With r2SCAN-D4/SMD//B3LYP-D4, we obtain for the aqueous cleavage of the Si-O bond of Si(OSiH3)(OH)2-OSiH3 (a cluster model of SiO2) by HF2⁻ (2 further explicit waters, etchant at 1 mol/L, associative path) (remark: this method missed its lab check) a relative Gibbs energy of the pre-reactive complex (25 °C, separated reactants as zero) of 3.9 kJ/mol, a ΔG‡(TS1) vs. separated reactants (Si–F formation, 25 °C) of 45.2 kJ/mol, a ΔG for forming the first intermediate, an adduct, from the separate reactants at 25 °C of 28.4 kJ/mol, a second-intermediate free energy referenced to the free reactants (adduct, 25 °C) of 30.1 kJ/mol, a Gibbs free energy of TS3 (Si-O bond cleavage) relative to the separated reactants at 25 °C of 33.1 kJ/mol and a G_rel of the product complex (25 °C, reference: infinitely separated reactants) of 3.7 kJ/mol.
With r2SCAN+rVV10, we obtain for an O atom (in Cl2MoO2; bonded to Mo) of reacted MoO2Cl2 (turned into Cl2FMoO2 (with F from the slab, on F and Sn)) on fluorinated rutile-type SnO₂(110) with 4.7 F/nm² in on-top sites and 4.7 F/nm² in bridge sites (coverage 0.78 × 10¹⁴ cm⁻²) (remark: other products may be lower) an O-Mo bond distance of 1.65 Å and a height above the topmost non-hydrogen atom of the adsorbate-free surface of 2.7 Å.
Calculations on an H atom (of a hydroxyl; nearest O at 0.966 and 2.23 Å; its O has Zn at 1.99 Å (which has 4 O), Zn at 2.03 Å (4 O), Zn at 2.31 Å (5 O)) at an O vacancy holding two H (charge +2; as one H on metal and a hydroxyl; the missing O was bonded to 4 Zn; nearest metals Zn at 1.9 Å, Zn at 1.9 Å, Zn at 2.3 Å, Zn at 2.9 Å and Zn at 3.1 Å) in amorphous Ga-Zn oxide (Ga:Zn = 1:5) with LAK on r2SCAN geometries (remark: such values missed their lab check, which had only other elements; a learned potential made the glass) yield a ²H quadrupolar coupling constant (C_Q) of 0.305 MHz and a quadrupolar asymmetry parameter ηQ of 0.06.
Calculations on an O atom (bonded to 2 In and 2 Ga; 3.85 Å from the defect) at interstitial H (charge -1; as H on metal; nearest metals Ga at 1.7 Å, In at 1.9 Å, Ga at 3.1 Å, Ga at 3.2 Å and In at 3.2 Å) in a-In-Ga-O (cation ratio In:Ga = 1:2) with HSE06 on r2SCAN geometries (remark: such values missed their lab check; a learned potential made the glass; usually not the lowest form at this charge; includes a lasting rearrangement of the glass) yield a nuclear quadrupole coupling constant C_Q of ¹⁷O of -1.30 MHz.
With r2SCAN with semicore states, we obtain for an O atom (bonded to 2 Ga and 1 Zn at 1.84 to 1.98 Å) in a-Ga-Zn-O (cation ratio Ga:Zn = 1:2) (non-defective cell, melt-quench realization 5) (remark: such values missed their lab check; a learned potential made the glass) a nuclear quadrupole coupling constant C_Q of ¹⁷O of 5.16 MHz.
Calculations on a Zn atom (bonded to 5 O at 2.04 to 2.18 Å) in amorphous In-Zn oxide (In:Zn = 1:1) (defect-free, quenched sample 5) with LAK on r2SCAN geometries (remark: such values missed their lab check; a learned potential made the glass) yield a ⁶⁷Zn quadrupolar coupling constant C_Q of -10.7 MHz.
With r2SCAN, we obtain for the Pᵢ defect in orthorhombic iridium monosilicide (IrSi) in Pnma, #62 (competing low-energy geometry, P_Si plus the kicked-out Si in an off-lattice position, P coordination: 6 Ir + 2 Si, d(P–nearest ideal Si site) = 0.14 Å) a lowest of the three local vibrational mode energies of P (host atoms fixed) of 35 meV, a second-lowest of the three local vibrational mode energies of P (host atoms fixed) of 45 meV and a highest of the three localised-mode energies of phosphorus (frozen host) of 50 meV.
Calculations on Mn on In's site in zinc-blende InP in F-43m (charge -1, spin 5/2, about Td symmetry, nucleus: Mn with 4 P at 2.48 Å, part of the defect and with the most spin) with DD-PBE0 on HSE06 geometries (remark: not checked against measurements) yield a ⁵⁵Mn quadrupole coupling constant CQ of 0.00 MHz.
With RPBE//r2SCAN+rVV10, we obtain for the etch step (*Si)SiBr3 + Br(g) → *Si• + SiBr4(g) (Br• breaking the last Si-Si back bond; once the site has reacted with 2 HBr) on Si(111) with a full layer of H, one on each top Si atom (1.15 nm² surface cell) (remark: r2SCAN+rVV10 missed its lab check on barriers; semilocal DFT tends to lower or remove radicals' barriers; the path was followed in a higher electronic state; without the halogen atom's spin-orbit coupling) an ETS − E_separated reactants of 0.44 eV.
With optB86b-vdW on r2SCAN geometries, we obtain for vacancy-mediated Ga diffusion in hexagonal pentatitanium trisilicide (Ti₅Si₃) in P6₃/mcm, #193 (at a Ti lattice site with a paired Ti vacancy, rich limits bounded by the pure elements or by spontaneously forming vacancies, no competing compounds included) (remark: the same calculation in r2SCAN missed its lab check; an upper bound; diffusion in real samples may be far faster) an activation energy of diffusion with equilibrium vacancies, Ti-rich of 4.93 eV and an activation energy of diffusion with equilibrium vacancies, Si-rich of 3.69 eV.
With HISS, we obtain for a Si dangling bond (backed by three O) with added O near the interface of SiO2 on Si(110) (4.3 Å into the amorphous SiO2 from interface 2) (remark: one site in one model; a lower structure may be missing; the same calculation in HSE06 missed its lab check) a thermodynamic transition level ε(0/-1) relative to the Si valence band maximum of 0.28 eV.
With ωB97X-D3(BJ), we obtain for the reactant complex of the gas-phase ligand exchange Ni(dmap)2 + AlH3 → NiH(dmap) + AlH2(dmap) (singlet; dmap: 1-dimethylamino-2-propoxide) (remark: spin-contaminated) an entropy difference ΔS vs. free reactants (298 K, 1 bar) of -154.4 J/(mol K), a r_Ni–Al (extra reactant–reactant bond) of 2.76 Å, a Ni–Al Mayer BO (additional inter-reactant bond) of 0.15, a Hirshfeld group charge Q of the atoms originating from the first reactant of 0.28 e and a magnitude of the fragment spin population of reactant 1 of 0.01.